Computed values

Ag₄GeTe₃ in No. 166 was studied in DFT-PBE, where its V/N equals 25.6 Å3/atom.